DFT results

When GaSb (110) with a Nb<sub>6</sub>C<sub>5</sub> overlayer is calculated with r²SCAN with HSE06 band edges (remark: this method failed its lab check), the Φ<sub>Bn</sub> is 0.37 eV and the Φ<sub>Bp</sub> is 0.17 eV.
We ran r²SCAN with hybrid band edges on a Ge channel with a Zr<sub>0.6</sub>Dy<sub>0.4</sub>O<sub>1.54</sub>N<sub>0.17</sub> dielectric (remark: a learned potential made the glass; this method failed its lab check; 4f levels left out) and found that its conduction band offset (CBO, barrier for electrons) is 2.096 eV and its valence band offset (VBO, barrier for holes) is 1.983 eV.
When YCu2 on diamond(110) is calculated with r²SCAN with HSE06 band edges (remark: this method failed its lab check), the Φ<sub>Bn</sub> is 4.08 eV and the Φ<sub>Bp</sub> is 1.22 eV.
We ran r²SCAN with HSE06 band edges on InAlAs<sub>2</sub> (110) with a Ni<sub>3</sub>Ge overlayer (remark: this method failed its lab check) and found that its Φ<sub>Bn</sub> is 0.49 eV and its Φ<sub>Bp</sub> is 0.87 eV.
We ran r²SCAN+rVV10 with HSE06 band edges on an orthorhombic Y<sub>4</sub>C<sub>5</sub> (100) contact to cubic ZrO<sub>2</sub> (111) (remark: this method failed a lab check: a barrier's change between two metals on one substrate) and found that its Φ<sub>Bn</sub> is 0.36 eV and its Φ<sub>Bp</sub> is 4.64 eV.
We ran r²SCAN+rVV10 with HSE06 band edges on a cubic Pd<sub>13</sub>Te<sub>3</sub> (100) contact to orthorhombic KO (010) (remark: this method failed a lab check: a barrier's change between two metals on one substrate) and found that its Φ<sub>Bn</sub> is 2.68 eV and its Φ<sub>Bp</sub> is 1.56 eV.
When I4/mmm MoSi2(001) on Fm-3m HfO2(111) is calculated with r²SCAN+rVV10 with HSE06 band edges (remark: this method failed a lab check: a barrier's change between two metals on one substrate), the Φ<sub>Bn</sub> is 1.78 eV and the Φ<sub>Bp</sub> is 3.66 eV.
We ran r²SCAN+rVV10 with HSE06 band edges on a monoclinic Nb<sub>6</sub>C<sub>5</sub> (11-1) contact to tetragonal HfO<sub>2</sub> (101) (remark: this method failed a lab check: a barrier's change between two metals on one substrate) and found that its Φ<sub>Bn</sub> is 1.82 eV and its Φ<sub>Bp</sub> is 4.48 eV.
When a 3C-SiC channel with an AlO<sub>0.33</sub>N<sub>0.78</sub> dielectric is calculated with r²SCAN with hybrid band edges (remark: a learned potential made the glass; this method failed its lab check), the conduction band offset (CBO, barrier for electrons) is 1.526 eV and the valence band offset (VBO, barrier for holes) is 0.616 eV.
When Ta5Si3 on Si(001) is calculated with r²SCAN with HSE06 band edges (remark: this method failed its lab check), the Φ<sub>Bn</sub> is 0.47 eV and the Φ<sub>Bp</sub> is 0.65 eV.
We ran r²SCAN with HSE06 band edges on Ni on SiGe(110) and found that its Φ<sub>Bn</sub> is 0.64 eV and its Φ<sub>Bp</sub> is 0.40 eV.
When a tetragonal NbPd<sub>3</sub> (112) contact to rhombohedral CuAlO<sub>2</sub> (11-20) is calculated with r²SCAN+rVV10 with HSE06 band edges (remark: this method failed a lab check: a barrier's change between two metals on one substrate), the Φ<sub>Bn</sub> is 1.44 eV and the Φ<sub>Bp</sub> is 2.05 eV.
When InAlP<sub>2</sub> (001) with a WGe<sub>2</sub> overlayer is calculated with r²SCAN with HSE06 band edges (remark: this method failed a lab check: a barrier's change between two contacts on one III–V crystal; this method failed a lab check: a barrier's change between two nitrides or other such compounds on Si or Ge), the Φ<sub>Bn</sub> is 1.15 eV and the Φ<sub>Bp</sub> is 1.09 eV.
We ran r²SCAN with HSE06 band edges on GaAs (110) with a VPd<sub>3</sub> overlayer (remark: this method failed its lab check) and found that its Φ<sub>Bn</sub> is 0.59 eV and its Φ<sub>Bp</sub> is 0.63 eV.
When a tetragonal TiAl (001) contact to monoclinic La<sub>2</sub>SiO<sub>5</sub> (010) is calculated with r²SCAN+rVV10 with HSE06 band edges (remark: this method failed a lab check: a barrier's change between two metals on one substrate), the Φ<sub>Bn</sub> is 1.03 eV and the Φ<sub>Bp</sub> is 5.21 eV.
When V2AlC on CdSe(0001) is calculated with r²SCAN with HSE06 band edges (remark: this method failed its lab check), the Φ<sub>Bn</sub> is -0.63 eV and the Φ<sub>Bp</sub> is 2.04 eV.
We ran r²SCAN with HSE06 band edges on NbAl3 on AlN(0001) (remark: this method failed its lab check) and found that its Φ<sub>Bn</sub> is 2.99 eV and its Φ<sub>Bp</sub> is 2.62 eV.
We ran r²SCAN with HSE06 band edges on AlN (000-1) with an AuCu<sub>3</sub> overlayer (remark: this method failed its lab check) and found that its Φ<sub>Bn</sub> is 3.60 eV and its Φ<sub>Bp</sub> is 2.00 eV.
When TaRh3 on Ga2AsP(001) is calculated with r²SCAN with HSE06 band edges (remark: this method failed its lab check), the Φ<sub>Bn</sub> is 0.86 eV and the Φ<sub>Bp</sub> is 0.95 eV.
We ran r²SCAN with HSE06 band edges on 4H-SiC (000-1) with a Pt<sub>2</sub>Sn<sub>3</sub> overlayer (remark: this method failed its lab check) and found that its Φ<sub>Bn</sub> is 1.15 eV and its Φ<sub>Bp</sub> is 1.99 eV.
When R-3m PtCoO2(0001) on I-42d CuBSe2(110) is calculated with r²SCAN+rVV10 with HSE06 band edges (remark: this method failed a lab check: a barrier's change between two metals on one substrate), the Φ<sub>Bn</sub> is 1.42 eV and the Φ<sub>Bp</sub> is 0.92 eV.
When Si (100) with a Ni<sub>3</sub>Si overlayer, with segregated Ga is calculated with r²SCAN with HSE06 band edges (remark: this method failed its lab check), the Φ<sub>Bn</sub> is 0.60 eV and the Φ<sub>Bp</sub> is 0.52 eV.
We ran r²SCAN with HSE06 band edges on Si (100) with a Nb<sub>5</sub>Si<sub>3</sub> overlayer, with segregated Zr (remark: this method failed its lab check) and found that its Φ<sub>Bn</sub> is 0.31 eV and its Φ<sub>Bp</sub> is 0.81 eV.
When O-terminated diamond (100) with a CoSi overlayer is calculated with r²SCAN with HSE06 band edges (remark: this method failed its lab check), the Φ<sub>Bn</sub> is 2.71 eV and the Φ<sub>Bp</sub> is 2.59 eV.